| Formula | Space group | observed | Functional | Calculated smallest direct gap [eV] |
|---|---|---|---|---|
| ScTaO4 | Cmmm | - | WC | 2.586 |
| CsCl-type CsBr | - | band gap = 7.3 eV (CsCl type, mostly low-temperature values) | GW (G₀W₀@LDA) | 6.369 |